Computed values

Within r2SCAN, SrBi2O6 (strontium bismuth oxide) (space group P-31m, No. 162) is found to have a lowest Γ-point phonon frequency excluding acoustic modes (imaginary reported as negative) of 83.90 cm⁻¹.

Within r2SCAN, ZnPt5P (zinc platinum phosphide) (space group P4/mmm, No. 123) is found to have a lowest Γ-point phonon frequency excluding acoustic modes (imaginary reported as negative) of 60.24 cm⁻¹.

Within HSE06, LaZrAg2Sb2 (lanthanum zirconium silver antimonide) (space group P-3m1, No. 164) is found to have a lowest Γ-point phonon frequency excluding acoustic modes (imaginary reported as negative) of 59.08 cm⁻¹.

Within vdW-DF, Au3VTe4 (gold vanadium telluride) (space group P-43m, No. 215) is found to have a lowest Γ-point phonon frequency excluding acoustic modes (imaginary reported as negative) of 13.24 cm⁻¹.